Task: estimate the r²SCAN result for C₂Nb₃ [P3̄m1, no. 164].
Answer: reflectance (450 nm) 51 %, reflectance (550 nm) 57 %, reflectance (633 nm) 58 % and reflectance (650 nm) 58 %